DFT results

CuHg₂GaSe₄ in I4̄, elements: metals by r2SCAN+rVV10 → minimum swap energy ΔE_swap over pairs of unlike atoms 0.21 eV
Fe2IrGa in F-43m by r2SCAN → minimum swap energy ΔE_swap over pairs of unlike atoms 0.03 eV
SrTiN2 in P4/nmm by r2SCAN → minimum swap energy ΔE_swap over pairs of unlike atoms 4.40 eV
TmLuOs in Pnma by r2SCAN → minimum swap energy ΔE_swap over pairs of unlike atoms 0.07 eV
Li₂Ni₃Zn₄ in P3̄m1 by r2SCAN → minimum swap energy ΔE_swap over pairs of unlike atoms 0.14 eV
Ir₂MnGa in Fm3̄m by r2SCAN → minimum swap energy ΔE_swap over pairs of unlike atoms 0.23 eV
Sc4Co3Ru in P4/mmm by r2SCAN → minimum swap energy ΔE_swap over pairs of unlike atoms 0.22 eV
Hf₃Al₂N in P4₁32 by r2SCAN → minimum swap energy ΔE_swap over pairs of unlike atoms 2.41 eV
BaAg2In2 in Pnma by r2SCAN → minimum swap energy ΔE_swap over pairs of unlike atoms -0.01 eV
Fe12As5 in R32 by r2SCAN → minimum swap energy ΔE_swap over pairs of unlike atoms 0.95 eV
YMgAl in P6̄2m by r2SCAN → minimum swap energy ΔE_swap over pairs of unlike atoms 0.41 eV
Sc₂Ti₂O₇ in C2/m by HSE06 → minimum swap energy ΔE_swap over pairs of unlike atoms 1.40 eV
CuCdAlTe3 in C2221, elements: metals by HSE06 → minimum swap energy ΔE_swap over pairs of unlike atoms 0.17 eV
UIrGa₅ in P4/mmm, elements: metals by PBEsol → minimum swap energy ΔE_swap over pairs of unlike atoms 2.50 eV
fluorite-type NiSi₂ by r2SCAN → minimum swap energy ΔE_swap over pairs of unlike atoms 1.89 eV
LiCd2InS4 in Pmn21, elements: metals by r2SCAN → minimum swap energy ΔE_swap over pairs of unlike atoms 0.26 eV